At the rSCAN level, SrAs₂Se₂S₂ (P1, No. 1) shows an E_f of -0.75 eV/atom.
According to DFT (r2SCAN), the (11-20) surface plane of KScSe₂ (R3m, No. 160) (9.8 Å thick layer) has a surface energy of 0.55 J m-2.
At the DFT (r2SCAN) level, the (110) surface plane of Fr₂NaFeCl₆ (Fm-3m, No. 225) (11.0 Å thick layer) shows a net magnetization of 0.50 μB per atom.
At the SG4 level, Sn incorporated on the Bi sublattice (site 2 of 2) in Sr₃BiO₆ (R-3, No. 148) (sublattice concentration 1/4) shows an electronic DOS in a window of about ±0.4 eV centered on the Fermi energy of 0.976 states/eV per atom.
According to DFT (r2SCAN), Ca₄Mg (I4/m, No. 87) has an atomic volume of 38.7 Å³/atom.
At the DFT (r2SCAN) level, Cd incorporated on the Si sublattice in pyrite-type SiN₂ (dopant: Cd, 6.25%) shows a total magnetization of the cell of 2 Bohr magnetons and a largest atomic spin magnetic moment of 0.245 Bohr magnetons.
At the WC level, the (11-20) surface plane of Rh₃Zn₂Sb (P-3m1, No. 164) (6.5 Å thick layer) shows a WF of 4.53 eV.
According to hybrid DFT (HSE06), the (010) surface plane of MgCu₂SiSe₃Te (Cm, No. 8) (8.2 Å thick layer) has a surface energy of 0.44 J m-2.
At the hybrid DFT (HSE06) level, Hg substituting for Zn (next to 6 Pd and 8 Zn) in Pd2Zn3 (R-3m) (1 in 21) shows a substitution energy of 0.86 eV.
According to DFT (r2SCAN), Cu incorporated on the Pt sublattice (site 3 of 3) in La₂Pt₄Al₃Si (C222, No. 21) (sublattice concentration 1/12) has a lattice constant a of 5.973 Å, a unit-cell parameter b of 6.206 Å, a c of 10.28 Å, an average distance from the dopant site to its 5 nearest neighbors of 2.473 Å and an atomic volume change ΔΩ/Ω0 of -0.623 %.
At the hybrid DFT (HSE06) level, V₃C₂ (Cmcm, No. 63) (remark: doubtful: it includes the strain energy of another functional's geometry) shows an E_f of -0.67 eV/atom.
According to BLYP+D3, a neutral Sn-on-Ge antisite in SnGe2SiO8 (Cmmm) (24-atom cell, from the pure elements) (remark: doubtful: it includes the strain energy of another functional's geometry) has a formation enthalpy of 1.24 eV.
At the MACE-MPA-0+D3(BJ) (machine-learned potential) level, C incorporated on the N sublattice (next to 4 Ga) in ordered Ga₀.₈Al₀.₂N (Imm2, No. 44) (sublattice concentration 1/25) shows a substitution energy of 2.86 eV.
Experimentally, undoped AlF3 (R-3c) has a band gap of 11.0 eV (approximate value). At the hybrid DFT (HSE06) level, Ga incorporated on the Al sublattice in AlF₃ (Pm-3m, No. 221) (sublattice concentration 1/16) shows a theoretical largest eigenvalue gap in the neighborhood of the Fermi level of 9.696 eV and a theoretical gap between the highest occupied and lowest unoccupied levels of 9.696 eV.
According to hybrid DFT (HSE06), the (110) surface plane of Ta₄W₃Mo₄ (C2/m, No. 12) (4.4 Å thick layer) has a WF of 4.53 eV.
According to DFT (PBEsol), a (100)-oriented slab of Ru₃CoAl₄ (t_film ≈ 8 Å, surface ∥ parent {110}_cubic, outermost Al → Si) (remark: doubtful) has an electronic DOS in a window of about ±0.2 eV centered on the Fermi energy of 0.605 states/eV per atom.
At the DFT (r2SCAN) level, La₅TlS₄ (I4/m, No. 87) shows an atomic volume of 27.5 Å³/atom.
At the hybrid DFT (HSE06) level, Al incorporated on the Si sublattice (next to 6 Si) in ordered Ge₀.₁₂₅Si₀.₈₇₅ (R-3m, No. 166) (sublattice concentration 1/28) shows an electronic DOS in a window of about ±0.4 eV centered on the Fermi energy of 0.393 states/eV per atom.
According to DFT (r2SCAN), Bi₂GeO₅ (Cmc2₁, No. 36) has a threshold energy for strong absorption (10 per micrometer) of 4.355 eV, a power reflection coefficient at 589 nm of 15.58 %, a real refractive index (589 nm) of 2.304, an extinction coefficient k at 589 nm of 0.000, a real refractive index (193 nm) of 2.177 and an extinction coefficient k at 193 nm of 1.151.
According to DFT (r2SCAN), Mo incorporated on the Nb sublattice (site 2 of 2) in Ti₂Si₃Nb₂C₇ (Cm, No. 8) (sublattice concentration 1/6) has a substitution energy of 0.98 eV.
According to DFT (PBEsol), the (110) surface of TaCo5Al4 (P4/mmm) (7.9 Å film) has a theoretical band gap of 0.00 eV.
At the r²SCAN+rVV10 level, the (10-10) surface plane of Sr₂NiCu (P6₃/mmc, No. 194) (10.8 Å thick layer) shows a WF of 3.00 eV.
At the DFT (r2SCAN) level, MgSc₃Ni₂ (P4/mmm, No. 123) shows a lattice constant a of 3.167 Å and a c of 10.92 Å.
According to AM05, a neutral Y-on-Al antisite in MgY2Al (P4/mmm) (32-atom cell, from the pure elements) (remark: doubtful: it includes the strain energy of another functional's geometry) has a formation enthalpy of 1.59 eV.